- (111)-oriented Si slab with one Si-H bond per top atom, to which 5.2 HF per nm² is then added, recoil ejection of H from the surface, primary knock-on atom H, 1.44 Å deeper than the outermost atom, 1 H–Si bond to the slab, directed along the normal toward vacuum, 1.15 nm² cell, 0 K: RPBE on r2SCAN geometries (remark: the same calculation in r2SCAN missed its lab check on differences between elements' cohesive energies) energy required to fully detach neutral H without re-optimisation of any atomic positions 3.58 eV
- bare Cu2O(111), ordered monolayer of the carboxylic acid C5H10O2 (R-COOH → RCOO* + H*, R = butyl, H* on a surface anion): BEEF-vdW on rev-vdW-DF2 geometries (remark: not checked against measurements; a non-stoichiometric surface may be more stable; a small difference, which magnifies errors; at one density or more, not every molecule is bonded to the surface; at one density or more, protons moved, so the layer isn't quite the equation's product; at one density or more, includes a rearrangement of the surface) reaction energy ΔE_r per molecule inserted into the monolayer (from 3.23 to 4.84 molecules/nm², negative if downhill) -0.6 eV
- (101) surface of α-cristobalite SiO₂ with a single-silanol density of 4.9 nm⁻², C atom (in a molecule with no bond to the surface; bonded to 3 H and Si; one of 3 alike) of intact adsorbed SiMe3(NMe2), adsorption density 0.61 nm⁻²: PBEsol ΔSCF on r2SCAN+rVV10 geometries (remark: not checked against measurements) shift in carbon 1s binding energy from its value for C bonded to 3 H and one Si in N,N-dimethyltrimethylsilylamine vapour -0.06 eV
- the gas-phase dissociative electron attachment e⁻ + Zr(NCO)(NMe2)3 → Zr(NMe2)3⁻ + NCO: r2SCAN-D4//ωB97X-D3(BJ) (remark: not checked against measurements) thermochemical threshold E_th(0 K) 5.24 eV